Crystal; Space group; Case; Method; Remark; Highest Γ-point phonon frequency [cm⁻¹]
ordered Sn₀.₄Ge₀.₆S₀.₄Se₀.₆; No. 160; at 2 GPa; PET-MAD-S 1.6 (machine-learned potential); without LO-TO splitting; 266